Calculated properties

compound	system	method	remark	unit-cell parameter [Å]	shift in the vacuum electrostatic potential step, Δ(V_above − V_below) [mV]	switchable 2D polarisation (half the magnitude of the change in vertical dipole per unit area) [pC/m]
bilayer of ZrSSe (Se-Zr-S from the bottom) on GaSe sliding from AbbA BcA to AbbA CaB stacking	sites lettered from the bottom, anions in capitals, strained to a common lattice	rev-vdW-DF2	not checked against measurements	3.748	119.0	0.527
a bilayer of ZrSSe (S-Zr-Se from the bottom) on HfSe2 sliding from AbC AbC to AbC BcA stacking	sites lettered from the bottom, anions in capitals, strained to a common lattice	rev-vdW-DF2	not checked against measurements	3.723	-45.1	0.200